{"compound": "CH3N(C)CH2CNC(a) → CH3N(C)CHCNC(a) + H(a) on the Co(0001) facet", "method": "RPBE//rev-vdW-DF2", "barrier height from the adsorbed reactant to the transition state [eV]": 1.13}
{"compound": "SrF2", "space_group": "Fm-3m", "system": "(211) surface, fluorite-type structure, 15.4 Å slab, relaxed in the 1×1 cell, cut between atomic planes 1.18 Å apart, with Sr and F outermost on both sides, for the Sr atom 2.24 Å below the outermost atom", "method": "r2SCAN", "remark": "the clean faces are a reconstruction, which may need heat to form", "out-of-plane displacement Δz from the bulk site (positive outward) [angstrom]": -0.03, "in-plane displacement from the bulk position [angstrom]": 0.06, "net Bader charge [e]": 1.72, "nearest Sr–F separation [angstrom]": 2.428}
{"compound": "gas-phase reaction Si(OCH3)3(CH2CH2CH3) + Si(OH)(OSiH3)3 → Si(OH)(OCH3)2(CH2CH2CH3) + Si(OCH3)(OSiH3)3", "system": "second reactant: a molecular model of a lone silanol; surface modeled: silica", "method": "PW6B95-D3(BJ) on a saddle from the learned potential OrbMol-v2", "remark": "not checked against measurements; DFT didn't confirm this saddle", "electronic energy of the transition state for step 2 of 2 on the singlet pathway relative to the separated reactants [kJ mol⁻¹]": 17.6}
{"compound": "bare, unpassivated amorphous HfO2", "system": "surface Hf atom (bonded to 5 O, and to O of the adsorbate; 1.9 Å below the adsorbate-free surface's top heavy atom) beside reacted EtOH (split into C2H5O (on Hf) and H (on O)), surface coverage 0.84 nm⁻²", "method": "PBEsol ΔSCF on r²SCAN+rVV10 geometries", "remark": "its lab check passed, but had no case like this; one small patch, and a learned potential made the glass; its calibration, in a metal, may not carry over; other products may be lower; less sure for a transition metal in a compound", "binding energy E_b of the hafnium 4f7/2 level with respect to the vacuum level of the surface without adsorbates (calibrated to one measured line) [eV]": 21.25}
{"compound": "Al,Ta:HfO2, orthorhombic Pbcn, 6.25% Al + 6.25% Ta on cation sites", "system": "ε_xx = ε_yy = 0% referred to the polar phase's (001) plane, this phase's own lowest-energy orientation, one SQS realization, Hf28Al2Ta2O64", "method": "HSE06 on r²SCAN+rVV10 geometries", "remark": "not checked against measurements", "highest occupied level relative to that of the polar Pca2_1 film, aligned at the anions [eV]": -0.21, "conduction-band-minimum shift from the polar Pca21 film's value, anion-aligned [eV]": -0.02}
{"compound": "In3AlAs4", "space_group": "P-43m", "system": "Li on In's site, an ordered alloy", "method": "r²SCAN+rVV10 with HSE06 band edges", "remark": "spin-orbit coupling matters here, and is left out", "(-1/-2) level relative to the valence band maximum [eV]": 0.31, "(-1/-2) level's depth below the conduction band minimum [eV]": 0.72}
{"compound": "silicon (100)-(2×1) with each dimer atom bonded to one hydrogen, after 6.8 per nm² of the hydrogen is replaced by chlorine", "system": "one impact of a neutral 25 eV Ar atom, normally incident, aimed 1.95 Å from Cl at height 1.9 Å and 1.23 Å from Si at depth 2.5 Å, substrate temperature 0 K, depths relative to the highest substrate atom, negative above it", "method": "r²SCAN molecular dynamics", "remark": "one trajectory, not a mean", "instantaneous penetration depth of the projectile at 39.2 fs [angstrom]": -1.20, "instantaneous penetration depth of the projectile at 45.9 fs [angstrom]": -0.57, "instantaneous penetration depth of the projectile at 66.5 fs [angstrom]": 1.03, "instantaneous penetration depth of the projectile at 118.3 fs [angstrom]": 1.43, "instantaneous penetration depth of the projectile at 328.3 fs [angstrom]": 0.51, "instantaneous penetration depth of the projectile at 487.3 fs [angstrom]": -1.73}
{"compound": "(101)-oriented alpha-cristobalite SiO2 with a silanol number of 4.9 OH/nm2 (all single silanols)", "system": "reaction O-W(NtBu)2(NMe2)* + H → O-W(NtBu)2* + HNMe2 (ligand's removal by a hydrogen atom; following O-H* + W(NtBu)2(NMe2)2 → O-W(NtBu)2(NMe2)* + HNMe2; the grafted W is bonded to one O of the surface), 1.63 nm² supercell", "method": "HSE06-D3(BJ)//r²SCAN+rVV10", "remark": "not checked against measurements", "relative energy of the TS (separated reactants = 0) [eV]": -0.32, "backward activation energy from the adsorbed product complex [eV]": 1.43, "overall energy barrier including desorption (largest rise from any state to a subsequent one) [eV]": 1.47}